Relaxed structures from a DFT study of these cases:
- tetraisopropoxohafnium adsorbed on bare cubic TaN(100), distorted
- the reaction Hf(OiPr)4 → C12H27HfO4* + H* (by C-H scission, on the surface's metal atoms; Hf(OiPr)4 = tetraisopropoxohafnium) on bare cubic TaN(100), distorted
- the reaction Hf(OiPr)4 → C12H27HfO4* + H* (by C-H scission, with the H going to the surface's N; Hf(OiPr)4 = tetraisopropoxohafnium) on bare cubic TaN(100), distorted
- the reaction Hf(OiPr)4 → Hf(OiPr)3* + OiPr* (Hf(OiPr)4 = tetraisopropoxohafnium) on bare cubic TaN(100), distorted

They can include metastable forms and reference structures, such as a clean host or a free molecule. Learned potentials proposed many of the starting structures, and made any amorphous part.

A slab (C12H28HfN48O4Ta48), relaxed in r2SCAN+rVV10 with the first 32 atoms held:
141
Lattice="12.4087 0 0 0 12.4087 0 0 0 27.5" pbc="T T F"
N 0 0 6
N 3.102 0 6
N 6.204 0 6
N 9.306 0 6
Ta 1.551 1.551 6
Ta 4.653 1.551 6
Ta 7.755 1.551 6
Ta 10.858 1.551 6
N 0 3.102 6
N 3.102 3.102 6
N 6.204 3.102 6
N 9.306 3.102 6
Ta 1.551 4.653 6
Ta 4.653 4.653 6
Ta 7.755 4.653 6
Ta 10.858 4.653 6
N 0 6.204 6
N 3.102 6.204 6
N 6.204 6.204 6
N 9.306 6.204 6
Ta 1.551 7.755 6
Ta 4.653 7.755 6
Ta 7.755 7.755 6
Ta 10.858 7.755 6
N 0 9.306 6
N 3.102 9.306 6
N 6.204 9.306 6
N 9.306 9.306 6
Ta 1.551 10.858 6
Ta 4.653 10.858 6
Ta 7.755 10.858 6
Ta 10.858 10.858 6
N 4.641 1.348 8.127
N 10.835 1.379 8.134
N 1.624 1.732 8.1
N 7.801 1.727 8.113
Ta 3.306 3.107 8.133
Ta 9.508 3.122 8.116
N 1.633 4.509 8.098
N 7.8 4.48 8.105
N 4.644 4.857 8.125
N 10.853 4.851 8.141
N 4.677 7.587 8.139
N 10.867 7.583 8.053
N 1.482 7.948 8.064
N 7.816 7.934 8.11
Ta 3.219 9.26 8.137
N 1.541 10.673 8.081
N 7.81 10.683 8.094
N 4.615 10.996 8.145
N 10.852 11.07 8.078
Ta 0.145 0.005 8.221
Ta 9.124 0 8.159
Ta 6.127 3.103 8.212
Ta 12.339 3.116 8.202
Ta 6.357 6.219 8.2
Ta 9.141 6.213 8.157
Ta 2.942 6.268 8.166
Ta 6.133 9.306 8.207
Ta 9.517 9.316 8.17
Ta 2.917 12.381 8.151
Ta 6.339 12.392 8.195
Ta 0.141 6.231 8.252
Ta 12.232 9.33 8.32
Ta 4.774 1.647 10.22
Ta 7.65 1.602 10.217
Ta 1.445 1.662 10.212
Ta 11.007 1.687 10.244
Ta 1.441 4.582 10.221
Ta 4.782 4.568 10.223
Ta 7.671 4.618 10.212
Ta 11 4.557 10.247
Ta 7.659 7.829 10.223
Ta 4.825 7.867 10.241
Ta 4.824 10.742 10.25
Ta 7.655 10.785 10.208
N 3.124 0.036 10.321
N 9.276 0.018 10.316
N 3.159 6.154 10.346
N 9.3 6.216 10.344
Ta 1.61 7.635 10.283
Ta 10.871 10.843 10.309
Ta 1.514 10.978 10.299
N 3.132 3.109 10.418
N 9.333 3.108 10.404
Ta 10.882 7.82 10.371
N 3.158 9.321 10.352
N 9.274 9.296 10.423
N 12.36 0.073 10.512
N 12.359 6.187 10.526
N 0.123 9.303 10.485
N 6.183 0.003 10.563
N 6.196 6.202 10.577
N 6.248 3.111 10.823
N 0.015 3.111 10.982
N 6.24 9.306 10.972
O 1.521 7.788 12.423
O 10.925 10.741 12.444
O 1.418 10.774 12.402
H 2.584 0.818 12.581
H 2.212 5.039 12.561
H 4.063 6.658 12.701
Hf 12.318 9.177 12.661
H 9.793 0.002 12.776
H 8.287 10.41 12.775
H 3.388 10.934 12.954
H 0.583 5.452 13.195
C 2.395 11.214 13.349
C 10.083 11.506 13.324
C 1.656 5.538 13.371
C 2.342 0.314 13.521
C 2.077 6.994 13.482
C 3.585 7.161 13.547
H 3.863 8.218 13.53
H 10.48 6.188 13.724
C 8.841 10.709 13.671
H 1.351 0.631 13.851
H 9.117 9.789 14.192
H 11.755 0.057 14.275
H 3.078 0.638 14.261
H 1.909 4.995 14.285
O 11.757 8.418 14.344
H 8.171 11.295 14.303
H 9.3 7.322 14.377
H 1.641 7.387 14.41
H 3.981 6.714 14.462
C 10.136 6.669 14.643
H 2.218 9.432 14.575
C 10.869 11.898 14.558
C 2.182 10.516 14.68
H 1.214 10.793 15.109
H 11.174 11.007 15.113
H 10.256 0.11 15.216
H 9.778 5.903 15.335
C 11.258 7.481 15.268
H 2.961 10.808 15.387
H 12.081 6.796 15.53
H 9.983 8.875 16.307
C 10.814 8.202 16.531
H 11.635 8.794 16.942
H 10.485 7.49 17.29

A slab (C12H28HfN48O4Ta48), relaxed in r2SCAN+rVV10 with the first 32 atoms held:
141
Lattice="12.4087 0 0 0 12.4087 0 0 0 27.5" pbc="T T F"
N 0 0 6
N 3.102 0 6
N 6.204 0 6
N 9.306 0 6
Ta 1.551 1.551 6
Ta 4.653 1.551 6
Ta 7.755 1.551 6
Ta 10.858 1.551 6
N 0 3.102 6
N 3.102 3.102 6
N 6.204 3.102 6
N 9.306 3.102 6
Ta 1.551 4.653 6
Ta 4.653 4.653 6
Ta 7.755 4.653 6
Ta 10.858 4.653 6
N 0 6.204 6
N 3.102 6.204 6
N 6.204 6.204 6
N 9.306 6.204 6
Ta 1.551 7.755 6
Ta 4.653 7.755 6
Ta 7.755 7.755 6
Ta 10.858 7.755 6
N 0 9.306 6
N 3.102 9.306 6
N 6.204 9.306 6
N 9.306 9.306 6
Ta 1.551 10.858 6
Ta 4.653 10.858 6
Ta 7.755 10.858 6
Ta 10.858 10.858 6
Ta 2.88 0.013 8.144
Ta 9.128 0.012 8.111
N 4.582 1.357 8.105
N 10.817 1.411 8.089
N 7.769 1.722 8.145
N 1.558 1.764 8.1
Ta 3.282 3.118 8.146
N 1.528 4.444 8.099
N 7.693 4.478 8.105
N 4.662 4.839 8.101
N 10.913 4.822 8.083
Ta 9.182 6.128 8.134
Ta 2.908 6.167 8.147
N 4.617 7.545 8.111
N 10.844 7.568 8.123
N 1.619 7.925 8.101
N 7.804 7.899 8.14
Ta 3.306 9.291 8.139
Ta 9.473 9.307 8.109
N 1.592 10.684 8.113
N 7.768 10.671 8.141
N 4.604 11.031 8.113
N 10.847 11.044 8.127
Ta 0.118 0.032 8.214
Ta 6.05 3.071 8.197
Ta 9.436 3.156 8.228
Ta 0.157 6.201 8.205
Ta 6.075 9.284 8.218
Ta 12.327 9.306 8.206
Ta 6.288 12.405 8.23
Ta 12.241 3.104 8.291
Ta 6.335 6.199 8.272
Ta 1.486 1.537 10.189
Ta 4.727 1.477 10.203
Ta 1.493 4.663 10.194
Ta 4.71 4.658 10.193
Ta 7.661 7.688 10.228
Ta 1.433 7.83 10.214
Ta 4.707 7.802 10.203
Ta 10.974 7.866 10.218
Ta 1.437 10.736 10.227
Ta 10.97 10.718 10.219
Ta 4.751 10.911 10.224
Ta 7.638 10.95 10.232
Ta 7.592 1.417 10.32
Ta 10.98 1.55 10.32
Ta 10.928 4.591 10.328
Ta 7.617 4.8 10.322
N 9.323 6.253 10.341
N 9.303 12.378 10.316
N 3.136 3.085 10.395
N 9.234 3.092 10.409
N 3.062 6.223 10.391
N 3.126 9.32 10.415
N 9.306 9.302 10.362
N 3.056 12.378 10.391
N 6.199 3.087 10.466
N 12.396 6.214 10.516
N 12.406 12.347 10.516
N 0.105 3.101 10.627
N 6.236 9.313 10.599
N 6.076 6.272 10.663
N 0.012 9.289 10.948
N 6.145 12.388 10.858
O 10.687 1.603 12.436
O 10.641 4.482 12.433
O 7.73 4.604 12.462
Hf 9.098 2.996 12.582
H 5.046 4.183 12.708
H 11.63 7.024 12.741
H 11.277 11.213 12.734
H 0.779 0.366 12.832
H 6.511 6.159 12.982
H 0.147 4.779 13.096
H 9.646 11.753 13.229
C 11.53 4.978 13.445
C 6.834 5.208 13.418
C 11.193 0.822 13.534
C 10.709 11.792 13.472
C 0.297 0.932 13.633
H 0.616 1.974 13.568
C 5.621 4.325 13.633
C 11.343 6.472 13.637
H 7.202 12.378 13.646
H 10.302 6.699 13.87
H 5.927 3.332 13.971
O 8.473 2.219 14.239
H 6.022 1.065 14.353
H 10.755 1.269 14.434
H 4.949 4.77 14.369
H 10.87 11.301 14.435
H 8.421 6.137 14.537
H 11.973 6.83 14.455
C 6.887 0.437 14.581
H 0.64 0.521 14.586
H 11.441 3.168 14.639
C 7.567 5.485 14.715
C 11.301 4.242 14.753
H 10.291 4.426 15.129
C 8.011 1.27 15.173
H 7.913 4.556 15.171
H 6.575 12.068 15.281
H 8.851 0.598 15.411
H 6.899 5.986 15.419
H 12.008 4.594 15.506
H 6.734 2.627 16.262
C 7.59 1.976 16.452
H 8.408 2.585 16.841
H 7.306 1.249 17.215

A slab (C12H28HfN48O4Ta48), relaxed in r2SCAN+rVV10 with the first 32 atoms held:
141
Lattice="12.4087 0 0 0 12.4087 0 0 0 27.5" pbc="T T F"
N 0 0 6
N 3.102 0 6
N 6.204 0 6
N 9.306 0 6
Ta 1.551 1.551 6
Ta 4.653 1.551 6
Ta 7.755 1.551 6
Ta 10.858 1.551 6
N 0 3.102 6
N 3.102 3.102 6
N 6.204 3.102 6
N 9.306 3.102 6
Ta 1.551 4.653 6
Ta 4.653 4.653 6
Ta 7.755 4.653 6
Ta 10.858 4.653 6
N 0 6.204 6
N 3.102 6.204 6
N 6.204 6.204 6
N 9.306 6.204 6
Ta 1.551 7.755 6
Ta 4.653 7.755 6
Ta 7.755 7.755 6
Ta 10.858 7.755 6
N 0 9.306 6
N 3.102 9.306 6
N 6.204 9.306 6
N 9.306 9.306 6
Ta 1.551 10.858 6
Ta 4.653 10.858 6
Ta 7.755 10.858 6
Ta 10.858 10.858 6
Ta 9.108 0.004 8.116
N 4.582 1.395 8.103
N 10.808 1.377 8.104
N 1.572 1.745 8.126
N 7.771 1.746 8.133
N 1.557 4.491 8.137
N 7.754 4.474 8.085
N 10.807 4.83 8.104
N 4.691 4.852 8.072
Ta 2.972 6.204 8.129
N 4.662 7.578 8.102
N 10.803 7.582 8.102
N 7.767 7.948 8.076
Ta 3.272 9.288 8.137
N 1.552 10.662 8.125
N 7.765 10.674 8.121
N 4.607 11.024 8.104
N 10.817 11.032 8.106
Ta 2.916 12.401 8.14
Ta 0.079 0 8.215
Ta 6.282 0.01 8.202
Ta 3.279 3.149 8.159
Ta 6.062 3.118 8.232
Ta 9.489 3.108 8.158
Ta 12.268 3.11 8.193
Ta 0.076 6.211 8.211
Ta 9.105 6.207 8.156
N 1.576 7.918 8.156
Ta 6.072 9.291 8.249
Ta 9.493 9.306 8.15
Ta 12.271 9.293 8.2
Ta 6.366 6.225 8.344
Ta 7.611 1.432 10.239
Ta 1.435 1.462 10.228
Ta 4.751 1.455 10.217
Ta 10.964 1.499 10.213
Ta 10.969 4.743 10.216
Ta 1.38 4.774 10.242
Ta 10.976 7.684 10.218
Ta 4.74 10.938 10.22
Ta 10.961 10.923 10.218
Ta 1.441 10.954 10.227
Ta 7.602 10.962 10.231
N 3.072 3.055 10.327
N 9.327 3.107 10.306
Ta 4.64 4.547 10.268
Ta 7.694 4.686 10.308
N 3.051 6.219 10.343
Ta 1.392 7.65 10.258
Ta 7.728 7.735 10.306
Ta 4.655 7.909 10.315
N 9.327 9.318 10.3
N 3.078 0.006 10.445
N 9.336 6.21 10.397
N 3.083 9.336 10.368
N 9.278 12.407 10.403
N 6.229 3.045 10.529
N 6.077 6.227 10.544
N 0.015 3.102 10.559
N 0.016 9.319 10.568
N 6.218 9.354 10.565
N 12.381 0.002 10.851
N 6.181 0.004 10.961
N 12.372 6.213 10.983
H 2.552 4.367 12.353
O 4.556 4.797 12.442
O 7.577 4.774 12.425
O 7.62 7.667 12.44
H 8.563 2.998 12.616
H 8.941 9.217 12.593
Hf 6.1 6.237 12.736
H 3.807 2.331 13.018
C 3.342 4.437 13.124
H 6.663 10.073 13.094
C 8.133 3.753 13.286
C 8.284 8.655 13.264
H 6.285 2.672 13.458
H 9.983 4.844 13.482
H 2.895 6.481 13.634
C 3.469 3.066 13.754
H 9.866 7.299 13.81
C 7.277 9.613 13.871
H 2.497 2.739 14.132
C 7.037 3.116 14.111
C 9.245 4.35 14.12
C 2.91 5.497 14.11
C 9.142 7.955 14.296
H 7.802 10.405 14.412
H 1.903 5.271 14.469
H 4.179 3.084 14.583
O 5.873 6.601 14.617
H 6.614 9.097 14.564
H 7.455 2.331 14.746
H 9.75 3.565 14.687
H 6.555 3.858 14.753
H 8.849 5.086 14.823
H 9.688 8.691 14.89
H 3.588 5.529 14.96
H 8.526 7.355 14.969
H 4.55 8.719 15.418
C 5.802 7.041 15.955
H 3.66 7.355 16.1
H 6.7 7.643 16.153
C 4.584 7.929 16.17
H 4.957 5.203 16.719
H 6.727 5.255 16.744
C 5.823 5.846 16.895
H 4.628 8.39 17.158
H 5.797 6.178 17.935

A slab (C12H28HfN48O4Ta48), relaxed in r2SCAN+rVV10 with the first 32 atoms held:
141
Lattice="12.4087 0 0 0 12.4087 0 0 0 27.5" pbc="T T F"
N 0 0 6
N 3.102 0 6
N 6.204 0 6
N 9.306 0 6
Ta 1.551 1.551 6
Ta 4.653 1.551 6
Ta 7.755 1.551 6
Ta 10.858 1.551 6
N 0 3.102 6
N 3.102 3.102 6
N 6.204 3.102 6
N 9.306 3.102 6
Ta 1.551 4.653 6
Ta 4.653 4.653 6
Ta 7.755 4.653 6
Ta 10.858 4.653 6
N 0 6.204 6
N 3.102 6.204 6
N 6.204 6.204 6
N 9.306 6.204 6
Ta 1.551 7.755 6
Ta 4.653 7.755 6
Ta 7.755 7.755 6
Ta 10.858 7.755 6
N 0 9.306 6
N 3.102 9.306 6
N 6.204 9.306 6
N 9.306 9.306 6
Ta 1.551 10.858 6
Ta 4.653 10.858 6
Ta 7.755 10.858 6
Ta 10.858 10.858 6
Ta 9.163 0.015 8.114
N 4.597 1.364 8.099
N 10.829 1.446 8.052
N 7.766 1.733 8.136
N 1.507 1.767 8.063
N 1.508 4.449 8.073
N 7.667 4.476 8.122
N 4.611 4.812 8.103
N 10.951 4.804 8.077
Ta 9.211 6.092 8.144
N 4.598 7.557 8.1
N 10.823 7.576 8.138
N 7.816 7.867 8.137
N 1.642 7.951 8.097
Ta 9.472 9.315 8.106
N 1.618 10.693 8.102
N 7.775 10.68 8.136
N 4.611 11.045 8.102
N 10.844 11.046 8.149
Ta 0.127 0.047 8.233
Ta 6.293 0.001 8.214
Ta 2.882 0.053 8.176
Ta 3.251 3.099 8.168
Ta 6.023 3.085 8.188
Ta 9.418 3.178 8.153
Ta 0.174 6.212 8.201
Ta 2.888 6.16 8.175
Ta 6.277 6.196 8.238
Ta 3.34 9.303 8.16
Ta 6.074 9.287 8.173
Ta 12.332 9.316 8.203
Ta 12.235 3.098 8.395
Ta 7.633 1.449 10.233
Ta 4.793 1.473 10.216
Ta 4.796 4.721 10.229
Ta 7.654 4.74 10.222
Ta 7.639 7.635 10.236
Ta 4.787 7.66 10.218
Ta 1.427 7.886 10.215
Ta 10.998 7.899 10.24
Ta 10.991 10.746 10.246
Ta 1.416 10.766 10.221
Ta 4.79 10.938 10.215
Ta 7.648 10.975 10.228
Ta 1.579 1.438 10.299
N 3.159 3.097 10.326
Ta 10.854 4.603 10.338
Ta 1.524 4.741 10.305
N 9.32 9.314 10.342
N 9.296 0.003 10.368
Ta 10.88 1.657 10.398
N 9.205 3.075 10.374
N 9.303 6.241 10.369
N 3.11 6.254 10.383
N 3.15 9.311 10.35
N 3.116 12.337 10.388
N 0.137 3.104 10.53
N 12.363 6.262 10.477
N 6.257 9.301 10.525
N 12.339 12.392 10.518
N 6.215 3.095 10.555
N 6.204 6.194 10.922
N 6.203 12.397 10.931
N 0.006 9.311 10.989
O 1.491 1.584 12.439
O 1.414 4.567 12.408
O 10.905 4.553 12.474
H 2.437 7.109 12.589
H 2.266 11.271 12.594
H 4.087 0.515 12.735
Hf 12.297 2.986 12.698
H 8.268 4.171 12.665
H 9.74 6.197 12.816
H 3.352 4.884 13.002
H 0.634 11.646 13.231
C 10.013 5.275 13.342
C 2.331 5.093 13.368
C 1.705 11.761 13.403
C 2.083 0.821 13.498
H 3.824 2.105 13.487
C 2.162 6.597 13.515
C 3.586 1.041 13.552
C 8.767 4.453 13.601
H 1.128 6.845 13.762
H 9.026 3.519 14.105
H 8.053 5.013 14.209
H 2.815 6.981 14.302
H 1.972 11.234 14.323
H 1.645 1.211 14.426
O 11.802 2.274 14.422
H 11.619 6.223 14.421
H 3.998 0.651 14.486
H 9.623 0.83 14.456
H 2.25 3.317 14.611
C 10.731 5.626 14.63
C 2.139 4.398 14.705
H 1.147 4.61 15.113
H 11.968 0.396 15.194
H 11.027 4.717 15.16
H 10.073 6.207 15.28
C 11.471 1.35 15.43
H 2.883 4.751 15.423
C 9.971 1.111 15.452
H 9.448 2.019 15.761
H 9.717 0.314 16.153
H 0.664 2.017 16.721
C 11.994 1.856 16.766
H 11.515 2.806 17.017
H 11.783 1.141 17.563

A slab (C12H28HfN48O4Ta48), relaxed in r2SCAN+rVV10 with the first 32 atoms held:
141
Lattice="12.4087 0 0 0 12.4087 0 0 0 27.5" pbc="T T F"
N 0 0 6
N 3.102 0 6
N 6.204 0 6
N 9.306 0 6
Ta 1.551 1.551 6
Ta 4.653 1.551 6
Ta 7.755 1.551 6
Ta 10.858 1.551 6
N 0 3.102 6
N 3.102 3.102 6
N 6.204 3.102 6
N 9.306 3.102 6
Ta 1.551 4.653 6
Ta 4.653 4.653 6
Ta 7.755 4.653 6
Ta 10.858 4.653 6
N 0 6.204 6
N 3.102 6.204 6
N 6.204 6.204 6
N 9.306 6.204 6
Ta 1.551 7.755 6
Ta 4.653 7.755 6
Ta 7.755 7.755 6
Ta 10.858 7.755 6
N 0 9.306 6
N 3.102 9.306 6
N 6.204 9.306 6
N 9.306 9.306 6
Ta 1.551 10.858 6
Ta 4.653 10.858 6
Ta 7.755 10.858 6
Ta 10.858 10.858 6
Ta 9.106 -0.001 8.116
N 4.583 1.388 8.103
N 10.806 1.373 8.105
N 1.569 1.738 8.126
N 7.769 1.742 8.132
N 1.557 4.487 8.14
N 7.75 4.468 8.085
N 4.688 4.846 8.073
N 10.803 4.825 8.104
Ta 2.972 6.202 8.127
N 4.661 7.576 8.104
N 10.8 7.577 8.103
N 7.762 7.944 8.074
Ta 3.269 9.285 8.136
N 1.55 10.658 8.128
N 7.763 10.669 8.123
N 4.607 11.02 8.103
N 10.813 11.027 8.107
Ta 2.915 12.396 8.135
Ta 6.282 0.005 8.2
Ta 3.277 3.142 8.159
Ta 6.061 3.114 8.236
Ta 9.487 3.103 8.158
Ta 12.267 3.105 8.195
Ta 0.074 6.205 8.209
Ta 9.1 6.203 8.152
N 1.573 7.914 8.155
Ta 9.491 9.301 8.152
Ta 12.268 9.289 8.201
Ta 0.077 12.403 8.216
Ta 6.363 6.222 8.342
Ta 6.07 9.288 8.255
Ta 7.61 1.428 10.239
Ta 1.43 1.452 10.229
Ta 4.748 1.453 10.216
Ta 10.96 1.488 10.213
Ta 10.97 4.733 10.216
Ta 1.378 4.766 10.242
Ta 10.975 7.674 10.218
Ta 1.436 10.948 10.229
Ta 4.739 10.927 10.22
Ta 10.962 10.916 10.219
Ta 7.603 10.952 10.231
N 3.069 3.047 10.328
N 9.326 3.101 10.307
Ta 4.639 4.534 10.268
Ta 7.693 4.677 10.308
N 3.05 6.21 10.339
Ta 1.391 7.64 10.257
Ta 7.727 7.733 10.305
Ta 4.658 7.903 10.319
N 9.325 9.31 10.301
N 9.333 6.202 10.392
N 3.083 9.329 10.369
N 3.076 12.407 10.438
N 9.276 12.4 10.403
N 6.229 3.038 10.533
N 6.077 6.216 10.54
N 0.015 3.093 10.56
N 0.017 9.31 10.567
N 6.218 9.347 10.571
N 12.378 12.403 10.858
N 12.37 6.205 10.983
N 6.178 12.407 10.955
H 2.545 4.381 12.349
O 4.553 4.791 12.443
O 7.573 4.762 12.426
O 7.627 7.652 12.437
H 8.493 2.947 12.602
H 9.009 9.146 12.61
Hf 6.097 6.231 12.733
H 3.781 2.334 13.021
C 3.334 4.444 13.123
H 6.769 10.102 13.075
C 8.108 3.722 13.278
C 8.32 8.61 13.271
H 10.003 4.743 13.425
H 6.232 2.703 13.498
H 2.905 6.493 13.628
C 3.443 3.072 13.754
H 9.844 7.198 13.836
C 7.343 9.608 13.862
H 2.465 2.755 14.124
C 7.01 3.129 14.131
C 9.265 4.274 14.082
C 2.909 5.509 14.105
C 9.132 7.873 14.315
H 7.887 10.371 14.424
H 1.9 5.294 14.463
H 6.638 9.117 14.531
H 4.146 3.084 14.589
H 9.755 3.468 14.632
O 5.87 6.609 14.611
H 7.415 2.338 14.766
H 6.563 3.893 14.775
H 8.918 5.023 14.797
H 9.689 8.585 14.928
H 3.586 5.537 14.956
H 8.482 7.286 14.967
H 4.539 8.743 15.341
C 5.784 7.081 15.937
H 3.642 7.402 16.058
H 6.681 7.687 16.129
C 4.567 7.976 16.116
H 4.933 5.261 16.737
H 6.703 5.316 16.779
C 5.796 5.909 16.905
H 4.604 8.467 17.091
H 5.76 6.266 17.936

A slab (C12H28HfN48O4Ta48), relaxed in r2SCAN+rVV10 with the first 32 atoms held:
141
Lattice="12.4087 0 0 0 12.4087 0 0 0 27.5" pbc="T T F"
N 0 0 6
N 3.102 0 6
N 6.204 0 6
N 9.306 0 6
Ta 1.551 1.551 6
Ta 4.653 1.551 6
Ta 7.755 1.551 6
Ta 10.858 1.551 6
N 0 3.102 6
N 3.102 3.102 6
N 6.204 3.102 6
N 9.306 3.102 6
Ta 1.551 4.653 6
Ta 4.653 4.653 6
Ta 7.755 4.653 6
Ta 10.858 4.653 6
N 0 6.204 6
N 3.102 6.204 6
N 6.204 6.204 6
N 9.306 6.204 6
Ta 1.551 7.755 6
Ta 4.653 7.755 6
Ta 7.755 7.755 6
Ta 10.858 7.755 6
N 0 9.306 6
N 3.102 9.306 6
N 6.204 9.306 6
N 9.306 9.306 6
Ta 1.551 10.858 6
Ta 4.653 10.858 6
Ta 7.755 10.858 6
Ta 10.858 10.858 6
Ta 2.962 0.029 8.11
N 10.857 1.349 8.097
N 4.671 1.369 8.139
N 1.531 1.732 8.077
N 7.812 1.711 8.117
Ta 3.232 3.049 8.134
Ta 9.502 3.102 8.143
N 1.559 4.485 8.117
N 7.818 4.474 8.108
N 4.615 4.802 8.141
N 10.839 4.858 8.119
Ta 2.938 6.23 8.133
N 4.648 7.572 8.141
N 10.846 7.593 8.074
N 1.523 7.944 8.104
N 7.81 7.927 8.102
Ta 3.238 9.29 8.125
N 1.566 10.706 8.069
N 7.802 10.672 8.091
N 4.628 11.014 8.145
N 10.882 11.069 8.059
Ta 9.131 12.391 8.148
Ta 6.144 3.105 8.215
Ta 12.271 3.098 8.244
Ta 6.335 6.189 8.186
Ta 9.116 6.207 8.156
Ta 6.129 9.292 8.202
Ta 9.529 9.322 8.163
Ta 6.36 12.398 8.182
Ta 0.182 0.015 8.275
Ta 0.107 6.255 8.286
Ta 12.256 9.327 8.314
Ta 10.888 1.626 10.194
Ta 4.847 1.735 10.23
Ta 7.662 1.653 10.227
Ta 4.809 4.568 10.242
Ta 7.671 4.578 10.228
Ta 10.93 4.613 10.217
Ta 1.487 4.736 10.213
Ta 4.813 7.84 10.234
Ta 7.654 7.83 10.218
Ta 4.853 10.674 10.237
Ta 7.645 10.759 10.201
N 9.255 0.021 10.317
N 3.183 6.178 10.341
N 9.29 6.215 10.343
Ta 1.559 7.602 10.313
N 3.146 9.305 10.333
Ta 1.432 10.938 10.286
Ta 10.84 10.854 10.282
Ta 1.422 1.475 10.401
N 3.133 3.108 10.378
Ta 10.931 7.735 10.399
N 9.289 9.266 10.405
N 3.163 12.394 10.446
N 6.187 0.006 10.503
N 12.241 0.022 10.498
N 9.333 3.122 10.488
N 0.066 9.282 10.52
N 0.037 3.114 10.61
N 6.209 6.195 10.567
N 12.326 6.165 10.632
N 6.254 3.138 10.958
N 6.253 9.277 10.978
H 3.386 0.004 11.448
O 1.495 7.846 12.447
O 10.797 10.674 12.447
O 1.343 10.945 12.381
H 8.911 11.471 12.478
C 1.478 1.029 12.625
H 2.335 5.13 12.554
H 4.099 6.879 12.707
Hf 12.383 9.329 12.725
H 0.475 1.279 13
H 2.161 1.746 13.11
H 8.758 9.053 13.067
H 2.964 11.943 13.124
H 0.683 5.458 13.186
C 9.615 11.026 13.198
C 1.866 12.057 13.171
C 1.751 5.593 13.366
C 2.094 7.07 13.498
C 3.588 7.326 13.567
H 3.796 8.398 13.585
H 10.466 0.528 13.721
C 8.973 9.807 13.826
C 9.966 12.098 14.21
H 2.025 5.054 14.275
H 8.035 10.091 14.311
H 1.643 7.43 14.427
H 4.013 6.872 14.466
O 12.134 8.881 14.581
H 9.637 9.365 14.569
C 1.469 11.839 14.618
H 9.062 0.06 14.697
H 0.384 11.908 14.723
H 1.795 10.86 14.981
H 10.628 11.691 14.978
H 11.648 6.347 15.132
H 1.92 0.202 15.244
H 10.202 7.28 15.524
C 11.223 7.058 15.842
C 12.051 8.332 15.875
H 0.665 8.077 16.196
H 10.468 9.615 16.602
H 11.188 6.592 16.829
C 11.501 9.362 16.849
H 12.098 10.275 16.816
H 11.523 8.972 17.868
